Crystal  Symmetry  System  Theory  Work function φ [eV]
(110)-oriented tetragonal RuIr3 surface  No. 123  film thickness 9.5 Å  DFT (LDA)  5.27